DFT results

Crystal  Space group  Method  Shear modulus [GPa]  Young's modulus [GPa]
ReAlGe  I4mm  r²SCAN+rVV10  168  398